{"compound": "Sc_Ti at the Ti3SiC2(0001)/4H-SiC(0001) interface", "system": "0.76×10¹⁴ per cm²", "method": "DFT-r2SCAN", "remark": "an idealized interface; this method failed its lab check on Si and Ge", "segregation energy from bulk Ti3SiC2 [eV]": 0.12, "ΔΦ_Bn (doped − undoped) [eV]": 0.04}